Compound & Space group & System & Method & Remark & Result \\
\hline
2H-AlN & - & B substitutional on Al neighboring a N monovacancy, net spin 1 μB at charge +2 and 0 μB at charge +1 & HISS & such values missed their lab check & PL band width W(0 K) for electron capture by the +2 state 0.58 eV; emission FWHM at 0 K for hole capture in charge state +1 0.58 eV \\
alpha-Al₂O₃ & R-3c & F substitutional on O neighboring an O monovacancy, net spin 0 μB at charge +3 and 1 μB at charge +2, in a metastable form at charge +2 & HISS & the pair isn't bound at some charges; such values missed their lab check & PL band width W(0 K) for electron capture by the +3 state 0.78 eV; emission FWHM at 0 K for hole capture in charge state +2 0.81 eV \\